When ordered Sn0.25Si0.75O2 (space group Immm) ((001) in-plane biaxial strain of -1%) is calculated with GGA-PBE, the unit-cell edge length a is 5.631 Å, the unit cell dimension b is 6.055 Å, the unit cell dimension c is 6.348 Å, the theoretical density is 5.078 g/cm3, the average nearest-neighbor distance ⟨dNN⟩ is 1.801 Å and the minimum distance from O to its nearest neighbors is 1.751 Å.